MACE-MPA-0 (machine-learned potential) predicts that LuGa2AlO6 in Cm has a formation energy of -2.7 eV per atom. r2SCAN predicts that cubic BaZrO3 in Pm-3m (+1.5% uniaxial strain along [001]) has a total energy per atom referenced to zero strain of 2.678 meV per atom and a uniaxial stress (tension positive) of 3.983 GPa. r2SCAN predicts that a 2D sheet of Mo2SSe3 (isotropic in-plane strain of -0.75%) has a theoretical bandgap of 1.7 eV. r2SCAN gives eta2-AlCu (under uniaxial strain of +4.5% in the [001] direction, other dimensions fixed) a density of states within about 0.2 eV of the Fermi energy of 0.205 states/eV per atom and a uniaxial stress (tension positive) of 8.218 GPa.